formula  symmetry  case  method  remark  result
Co2Si2Ge  P-3m1  in the unit cell of Co2Ga2Ge  DFT-PBEsol  -  resistivity at 300 K 42.4 μΩ cm
Ga3BP3Sb  Amm2  -  DFT-r2SCAN  -  lowest optical phonon at the zone centre (negative if imaginary) 41.22 cm⁻¹
CrAu4  C2/m  -  DFT-PBEsol  -  volume 16.5 Å³ per atom
SrCu2Ga  R-3m  -  MACE-MPA-0 (machine-learned potential)  -  formation energy -0.26 eV per atom
ordered Cs0.2K0.4Na0.4H  C2/m  -  DFT-r2SCAN  -  mean electron effective mass 0.65 electron masses
Ga5Al2P3Sb4  R3m  under an applied pressure of 1.5 GPa  DFT-r2SCAN  -  volume 24.6 Å³ per atom
zinc tantalate  C2/m  -  DFT-HSE06  -  mean electron effective mass 0.88 electron masses
Mo2Ge  P-3m1  -  vdW-DF2  -  volume 16.8 Å³ per atom
TiMoNiAl  F-43m  -  DFT-r2SCAN  -  volume 14.0 Å³ per atom
YZn2Al  R-3m  -  DFT-HSE06  doubtful: it includes the strain energy of another functional's geometry  formation energy -0.32 eV per atom
Sn2Si3Ge3  Pm  -  vdW-DF3-opt2  -  volume 24.7 Å³ per atom
Li2ScGaTe4  I-4  -  DD-PBE0  -  calculated smallest direct gap 2.628 eV